Simulation summary

1. ScTi5 (P-62m): M06-SX calculated band gap 0.00 eV
2. Ag₂CuSbS₄ (No. 121): r²SCAN+SOC density of states within about 0.2 eV of the Fermi level 0.058 states/eV per atom
3. Sr₄CoCuAg₂N₂ (No. 139): PBEsol (remark: without LO-TO splitting) top optical phonon 762 cm-1
4. InGaPSb (P21/m), on the lattice of InAlPSb: r²SCAN lowest optical phonon at the zone centre (negative if imaginary) 28.05 cm⁻¹